Computed values

In4P3As in P3m1 (+2.4% uniaxial strain along [0001], other dimensions held) was studied in HSE (remark: without LO-TO splitting), where its highest Γ-point phonon frequency equals 324 1/cm.